DFT results

compound & system & method & remark & quadrupole coupling C_Q of ¹¹⁵In [MHz] & field-gradient asymmetry η \\
\hline
amorphous InGaZnO_x (In/Ga/Zn molar ratio 2/3/1) & In atom (bonded to 5 O; to 6 O without the defect; 2.46 Å from the defect) at an O vacancy (charge +2; the missing O was bonded to 2 In and 2 Ga; nearest metals Ga at 2.4 Å, In at 2.5 Å, Ga at 2.6 Å, In at 2.9 Å and In at 3.6 Å) & r²SCAN & such values missed their lab check, which had only other elements; a learned potential made the glass & 182 & 0.89 \\
amorphous In-Zn oxide (In:Zn = 1:3) & In atom (with a share of the trapped electrons; neighbours O at 2.15, 2.18, 2.33 and 2.50 Å; H at 2.40 Å; nearest metal Zn at 2.94 Å; 1.75 Å from the defect) at an O vacancy holding one H (charge -1; as H on metal; the missing O was bonded to 1 In and 3 Zn; nearest metals In at 1.7 Å, Zn at 1.9 Å, Zn at 2.0 Å, Zn at 2.2 Å and Zn at 3.1 Å) & r²SCAN & such values missed their lab check, which had only other elements; a learned potential made the glass; it may ionize in a larger cell; metals trap two of the electrons, and in HSE06 such forms are almost never as stable as charge +1 & -279 & 0.55 \\